Calculated properties

Q: What does r2SCAN+U give for Ni₄OF₆ (space group P4/mbm)?
A: The crystal density is 4.19 g/cm^3 and the ΔE vs. competing phases is 69 meV atom⁻¹.

Q: What does r2SCAN+U give for NiAl2TiO6 (space group R3)?
A: The V/N is 9.3 Å^3/atom.

Q: What does hybrid DFT (HSE06) give for HfCs₆TeF₈ (space group Fm3̄m)?
A: The calculated Eg^dir is 2.87 eV.

Task: estimate the hybrid DFT (HSE06) result for Ga₃In (space group I4̄2d).
Answer: calculated band gap Eg 0.00 eV

Task: estimate the r2SCAN+rVV10 result for Cu₂TlTe₂ (space group I4/mmm).
Answer: magnetic moment per atom 0.00 μ_B/atom

Task: estimate the r2SCAN+D4 result for lanthanum tritelluride (space group Cmcm).
Answer: crystal density 6.64 g/cm^3, ΔE vs. competing phases -11 meV atom⁻¹ and N(EF) 0.19 per eV per atom
Measurements on LaTe3 (Cmcm) find a density of 6.88 g/cm³ (orthorhombic (pseudotetragonal)).

Task: estimate the DFT (r2SCAN) result for the (0001) surface of Cd2Sn5Te8 (space group R-3m).
Answer: work function φ 6.11 eV

Q: What does DFT (r2SCAN) give for Pd₃B (space group Pnma)?
A: The bulk modulus B0 is 191 GPa.

Q: What does DFT (r2SCAN) give for BaTe₂O₆ (space group Cmcm)?
A: The crystal density is 6.12 g/cm^3, the ΔE vs. competing phases is -21 meV atom⁻¹ and the E_coh is 4.30 eV atom⁻¹.

Q: What does r2SCAN+rVV10 give for BaSb₃ (space group C2/m)?
A: The V/N is 34.9 Å^3/atom.

Task: estimate the DFT (r2SCAN) result for the Sn₂AgY (211) surface (space group P4/mmm).
Answer: surface energy σ 0.77 J/m2

Q: What does r2SCAN+U give for Zn₆La₁₀O₂₁ (space group Pm)?
A: The calculated band gap Eg is 2.52 eV.

Q: What does r2SCAN+U+rVV10 give for the Sr₂CuO₄ (1̄11) surface (space group P1̄)?
A: The surface energy σ is 0.85 J/m2.

Task: estimate the r2SCAN+U result for WHfO₄ (space group Cmmm).
Answer: formation energy per atom -2.88 eV atom⁻¹

Q: What does DFT (r2SCAN) give for OsFe₃Mn₃N₇ (space group R3) (spin polarisation off)?
A: The V/N is 9.6 Å^3/atom.

Q: What does DFT (r2SCAN) give for Ta₄Mn₄La₅Sr₃O₂₄ (space group P1)?
A: The magnetic moment per atom is 0.23 μ_B/atom.

Task: estimate the an optimally tuned hybrid (PBE-based, with a spin-orbit correction) result for Be₂Sr₃Ba₃O₈ (space group R32).
Answer: calculated difference between the minimum direct gap and the fundamental gap with the optimally tuned hybrid functional 0.00 eV

Task: estimate the DFT (r2SCAN) result for the W₅Ge₂ (001) surface (space group I4/mmm).
Answer: surface energy σ 1.28 J/m2

Q: What does r2SCAN+U+rVV10 give for Ni(BF4)F (space group Pnma)?
A: The crystal density is 3.23 g/cm^3 and the ΔE vs. competing phases is 49 meV atom⁻¹.

Q: What does DFT-PBEsol give for Heusler AlTiFe₂ (compare: mixture)?
A: The GGA-PBEsol atomic volume is 11.93 Å^3/atom, the E_form at the PBEsol level is -0.474 eV atom⁻¹ and the highest PBEsol on-site magnetic moment is 0.57 μB.

Q: What does DFT (r2SCAN) give for Sc₄KAs₃Te₂ (space group P6₃/mmc)?
A: The surface energy of the most stable facet and termination is 0.52 J/m2 and the electron work function for the energetically most favorable surface orientation and termination is 1.27 eV.

Q: What does DFT (r2SCAN) give for Sr2Ho3Ir4Ge4Si6 (space group P4/mbm)?
A: The crystal density is 8.74 g/cm^3, the ΔE vs. competing phases is 134 meV atom⁻¹ and the N(EF) is 0.43 per eV per atom.

Task: estimate the RPBE result for the Sn₃Cu₂NiLi₅ (103) surface (space group I4̄m2).
Answer: RPBE molecular adsorption energy of H₂ -0.21 eV

Q: What does r2SCAN+U give for Fe₄Sr₄O₁₁ (space group Cmmm)?
A: The crystal density is 5.37 g/cm^3 and the ΔE vs. competing phases is -9 meV atom⁻¹.

Task: estimate the DFT (r2SCAN) result for Ta₂Hf₂Y₃LaN₁₀ (space group P1).
Answer: formation energy per atom -1.72 eV atom⁻¹

Q: What does DFT (r2SCAN) give for the NdLaS₂ (101̄4) surface (space group R3̄m)?
A: The surface energy σ is 0.63 J/m2.

Q: What does DFT (r2SCAN) give for B₂O₂S (space group P6₃/mcm)?
A: The V/N is 16.2 Å^3/atom.

Task: estimate the DFT (r2SCAN) result for Sr2MnTiO6 (space group P4/mmm).
Answer: magnetic moment per atom 0.00 μ_B/atom

Task: estimate the r2SCAN+rVV10 result for the Mg₂Sb₄SiI₈ (101̄3) surface (space group P3m1) (remark: may be polar).
Answer: surface energy σ 0.28 J/m2

Task: estimate the r2SCAN+rVV10 result for Bi2CdS4 (space group C2/m).
Answer: bulk modulus B0 42 GPa

Q: What does r2SCAN+rVV10 give for MnZnF₆ (space group R3̄)?
A: The crystal density is 4.33 g/cm^3, the ΔE vs. competing phases is -78 meV atom⁻¹ and the E_coh is 4.00 eV atom⁻¹.

Q: What does DFT (r2SCAN) give for Ru₂MnV₄Ti (space group P4/mmm)?
A: The crystal density is 7.81 g/cm^3, the ΔE vs. competing phases is 37 meV atom⁻¹, the E_coh is 5.28 eV atom⁻¹ and the N(EF) is 0.47 per eV per atom.